Q: What does PET-OMat-S (machine-learned potential) give for CaScLi2Ga2 [P-3m1, #164] (biaxial ε∥ = +1.5%, (0001) plane)?
A: The mean atomic volume is 21.5 Å^3/atom.

Task: estimate the r²SCAN+rVV10 result for Rh2Ni4AlGe5 [I4/mmm, #139].
Answer: mean atomic volume 12.8 Å^3/atom